Calculated properties

## TiVTc2 (space group P4/mmm)
r²SCAN results
E_form: -0.51 eV per atom

## beryllium orthovanadate (space group C2, #5)
r²SCAN results
E_form: -2.60 eV per atom

## Nd₃SrTe₄ (space group Pm-3m, #221)
GGA-PBEsol results
E_form: -1.50 eV per atom

## NaBH4 (space group P42/nmc)
r2SCAN+rVV10 results
E_form: -0.39 eV per atom
experimental value: NaBH4 (Fm-3m): formation enthalpy = -188.6 kJ/mol (298 K)

## NaBa6In2O6 (space group I4/mmm)
r²SCAN results
E_form: -2.19 eV per atom

## Mo₃HfTl₂O₁₂ (space group R32, #155)
r2SCAN+U results
E_form: -2.12 eV per atom

## ZnCdSbAs (space group Pca2₁, #29)
r²SCAN results
E_form: -0.11 eV per atom

## Ca₄O₂F₆ (space group C2/m, #12)
r2SCAN+rVV10 results
E_form: -3.77 eV per atom